Simulation summary

PBEsol+D3(BJ) gives a two-dimensional (2D) nanosheet of rhombohedral HgCdPCl (R3m, No. 160) (1-layer slab) (remark: doubtful: the k-mesh, or the interpolation on it, may be too coarse) a workfunction of 4.17 eV.